{"compound": "TiCr5La5BaO18", "space_group": "P3, no. 143", "method": "HSE06 hybrid DFT", "calculated energy band gap [eV]": 3.64}
{"compound": "SnZnCs2Cl6", "space_group": "Fm-3m, no. 225", "method": "HSE06 hybrid DFT", "calculated energy band gap [eV]": 2.67}
{"compound": "C4H8BNaO4", "space_group": "C2/c, no. 15", "method": "HSE06 hybrid DFT", "calculated energy band gap [eV]": 6.17}
{"compound": "scandium(III) telluride", "space_group": "P-1, no. 2", "method": "r²SCAN+rVV10", "calculated energy band gap [eV]": 0.38}